| formula | space group | system | functional | Cl-O distance (in the most stable configuration found) [Å] |
|---|---|---|---|---|
| molybdenum | Im-3m | Cl_Mo + O_i defect complex, 108-site supercell | r²SCAN | 2.36 |